Compound	Space group	Method	Remark	Enthalpy of formation [eV atom⁻¹]
PbTeWO₆	No. 143	MS2	doubtful: it includes the strain energy of another functional's geometry	-1.56
TiTaCo₃Ag	No. 160	PET-OMat-S (machine-learned potential)	-	0.06